According to HSE, Ca2ZnNAs (space group P21/m) has a calculated minimum direct energy gap of 1.649 eV.
According to LDA, a (11-20) film of Rb2YScS4 (about 8 Å thick, with K for the outermost Rb) has a calculated minimum direct energy gap of 2.083 eV.
According to HSE, Sn<sub>2</sub>SrTe<sub>3</sub> (space group No. 164) has a calculated minimum direct energy gap of 1.057 eV.
At the HSE level, the (010) face of beta-CdO<sub>4</sub>U (d<sub>slab</sub> = 3.5 Å) shows a calculated minimum direct energy gap of 3.810 eV.